Calculated properties

1. CrF5 (space group Pbcm): r2SCAN+U+rVV10 one-dimensional rms displacement of Cr atoms at 0 K 0.047 Å, one-dimensional rms displacement of F atoms at 0 K 0.072 Å